DFT results

Crystal & System & Functional & Remark & ⁶⁷Zn quadrupolar coupling constant C_Q [MHz] & Asymmetry parameter η of the electric field gradient tensor \\
\hline
low-density amorphous structure of InGaZnO$_{4}$ at 5.53 grams per cubic centimetre & Zn atom (bonded to 5 O; to 4 O without the defect; 3.93 Å from the defect) at interstitial H (charge +1; as a hydroxyl; nearest metals Zn at 2.5 Å, In at 2.6 Å, In at 2.6 Å, In at 2.7 Å and Ga at 2.9 Å) & DFT-r2SCAN & such values missed their lab check; a learned potential made the glass & -22.9 & 0.34 \\